With r2SCAN on r2SCAN+rVV10 geometries, we obtain for the adsorbed product of the step InMe3 → InMe2* + Me* on clean rutile-TiO$_{2}$(110) slab (surface coverage 0.87 nm⁻²) (remark: the product may have lower forms) a vacuum-level shift upon adsorption (vs. the adsorbate-free surface) of -0.87 eV.
With r2SCAN on r2SCAN+rVV10 geometries, we obtain for intact adsorbed NH3 on aminated monoclinic HfO$_{2}$(001) (bridging NH$_{2}$: 3.8 nm⁻², bridging OH: 3.8 nm⁻²) (surface coverage 0.95 nm⁻²) (remark: the surface is metastable, as it has a lower form) a vacuum-level shift upon adsorption (vs. the adsorbate-free surface) of -0.59 eV.
Calculations on intact adsorbed (1,3-cyclohexadiene)(methylcyclopentadienyl)iridium on α-cristobalite SiO2(101) with 4.9 single silanols per nm² (coverage 0.61 per nm²) with r2SCAN on r2SCAN+rVV10 geometries yield a vacuum-level shift upon adsorption (vs. the adsorbate-free surface) of -0.39 eV.
Calculations on intact adsorbed Si(OEt)4 on hydroxylated ($\bar{1}$11) face of monoclinic-phase ZrO$_{2}$ bearing 4.5 bridging OH groups per square nanometer (surface coverage 0.75 nm⁻²) with r2SCAN on r2SCAN+rVV10 geometries (remark: a bond of the surface opens) yield a vacuum-level shift upon adsorption (vs. the adsorbate-free surface) of -0.76 eV.